Compound  Symmetry  Theory  Average volume per atom [Å³ per atom]
Nb₄C₃  I4/mmm, tetragonal  MACE-MPA-0 (machine-learned potential)  12.6
Bi₄CdZnSr₄  Cm, monoclinic  MACE-MPA-0 (machine-learned potential)  34.8